DFT results

| formula | case | method | remark | result |
|---|---|---|---|---|
| a-SiO2 with 4.1 OH/nm² | reaction O-H* + Hf(NEtMe)4 → O-Hf(NEtMe)3* + HNEtMe (first ligand exchange), 1.45 nm² surface cell | r2SCAN+rVV10 | this method missed its lab check on barriers; a barrierless path may exist; a lower path may exist; one patch of a glass that a learned potential made | energy barrier measured from the adsorbed state 0.15 eV; apparent activation energy (TS relative to the separated reactants) -1.33 eV; reverse activation energy from the adsorbed products 1.11 eV; overall reaction barrier, maximum energy rise from any state to a subsequent state, including product desorption 0.38 eV |
| clean Si(001)-(2×1) apart from the reaction site | reaction PH* → P* + H* (decomposition of an adsorbed fragment; the group's H moves to a surface Si atom that is two bonds from its site) bridging the two atoms of one dimer (Si and Si), 2.36 nm² surface cell | HSE06-D3(BJ)//r2SCAN+rVV10 | r2SCAN+rVV10 missed its lab check on barriers; the path was followed in a higher electronic state | activation energy E_a 1.09 eV; backward reaction barrier 0.97 eV |